Computed values

Compound & Space group & Method & Calculated bandgap [eV] & measured \\
\hline
MgAs2 (magnesium arsenide) & I4122, #98 & HSE06 & 1.52 & - \\
lanthanum hafnate & C2/m, #12 & PBEsol & 4.07 & La2Hf2O7 (Fd-3m): band gap = 5.6 eV (film, photoconductivity) \\